First-principles data

Q: What does r2SCAN give for TiMoPt2 (Pmma)?
A: The formation enthalpy is -0.60 eV/atom.

Q: What does r2SCAN+U+rVV10 give for monoclinic V2MoO7 (P2_1/c)?
A: The formation enthalpy is -2.22 eV/atom.

Task: estimate the r2SCAN result for monoclinic Cu12Fe17OsO40 (C2/m).
Answer: formation enthalpy -1.30 eV/atom

Q: What does r2SCAN+rVV10 give for Al2RhSe5 (Pmn21)?
A: The formation enthalpy is -0.78 eV/atom.

Task: estimate the r2SCAN result for MgB2O4 (Cmce).
Answer: formation enthalpy -2.63 eV/atom

Q: What does r2SCAN+U give for MnAuF3 (P1)?
A: The formation enthalpy is -2.17 eV/atom.

Q: What does r2SCAN+rVV10 give for monoclinic NbCuAu3As3 (C2/m)?
A: The formation enthalpy is -0.14 eV/atom.

Task: estimate the r2SCAN+rVV10 result for monoclinic Mg2VSe4F (Pm).
Answer: formation enthalpy -1.49 eV/atom

Task: estimate the r2SCANh result for orthorhombic ordered In0.25Ga0.75N (Pmc2_1).
Answer: formation enthalpy -0.50 eV/atom

Q: What does r2SCAN+rVV10 give for orthorhombic Si2Se3 (Cmcm)?
A: The formation enthalpy is -0.41 eV/atom.

Task: estimate the r2SCAN result for SrMo2O6 (P1).
Answer: formation enthalpy -2.48 eV/atom

Task: estimate the r2SCAN result for tetragonal Fe5Si2S (P4/mmm).
Answer: formation enthalpy -0.04 eV/atom

Q: What does r2SCAN give for monoclinic Ag4Cu5O10 (C2/m)?
A: The formation enthalpy is -0.46 eV/atom.

Task: estimate the r2SCAN+rVV10 result for orthorhombic Mo3N4 (Pbcn).
Answer: formation enthalpy -0.62 eV/atom

Q: What does r2SCAN give for tetragonal La3Ti2N6 (I4/mmm)?
A: The formation enthalpy is -1.63 eV/atom.

Q: What does r2SCAN give for Mn2GaN (P63/mmc)?
A: The formation enthalpy is -0.42 eV/atom.

Task: estimate the PBEsol result for Mg15Ni7Al8O15 (P4/mmm).
Answer: formation enthalpy -2.02 eV/atom

Task: estimate the r2SCAN+rVV10 result for monoclinic PtGaTaTe5 (C2/m).
Answer: formation enthalpy -0.38 eV/atom

Task: estimate the r2SCAN result for hexagonal TaN (P-6).
Answer: formation enthalpy -1.33 eV/atom
Measurements on TaN (phase not stated) find a formation enthalpy of -1.26 eV/atom (298 K).

Task: estimate the r2SCAN+rVV10 result for Zr5O2N4I4 (Pmm2).
Answer: formation enthalpy -2.02 eV/atom

Q: What does r2SCAN+rVV10 give for tetragonal AgInSn2As4 (I-4)?
A: The formation enthalpy is -0.12 eV/atom.

Q: What does r2SCAN give for SrNbWTe5 (P-1)?
A: The formation enthalpy is -0.72 eV/atom.

Q: What does r2SCAN+rVV10 give for Pt3S2 (R32)?
A: The formation enthalpy is -0.04 eV/atom.

Task: estimate the r2SCAN+rVV10 result for monoclinic BiFeInTe4 (Pc).
Answer: formation enthalpy -0.25 eV/atom

Q: What does r2SCAN give for YIn4N5 (Cmc21)?
A: The formation enthalpy is -0.42 eV/atom.

Q: What does r2SCAN give for Hf2SiN4 (P-3m1)?
A: The formation enthalpy is -1.53 eV/atom.

Q: What does r2SCAN give for orthorhombic ScGe (Cmcm)?
A: The formation enthalpy is -0.90 eV/atom.

Q: What does r2SCAN+rVV10 give for monoclinic Bi2ZrO5 (P2)?
A: The formation enthalpy is -2.23 eV/atom.

Task: estimate the r2SCAN result for monoclinic KAu3GeS4 (C2/c).
Answer: formation enthalpy -0.49 eV/atom

Task: estimate the r2SCAN result for monoclinic GdZn3O4 (P2_1/m).
Answer: formation enthalpy -2.10 eV/atom

Task: estimate the HSE06 result for orthorhombic Sr2LaCoO5 (Pna2_1).
Answer: formation enthalpy -2.61 eV/atom

Q: What does HSE06 give for monoclinic ScMoO4F (C2/c)?
A: The formation enthalpy is -2.84 eV/atom.